Computed values

At the PBEsol level, an aluminum atom occupying a mercury lattice site (Al_Hg) in mercury chromium selenide (HgCr2Se4) (No. 141) (1 in 4) shows an energy of substitution of -0.9 eV.